WC predicts that the (11-20) surface of PtAu (P-6m2) (5.6 Å film) (remark: doubtful: it includes the strain energy of another functional's geometry) has a surface energy of 1.86 J/m².

PBE predicts that a (110) slab of iron monoaluminide (FeAl) (about 8 Å thick, with V for the outermost Al) (remark: doubtful) has a work function of 5.01 eV.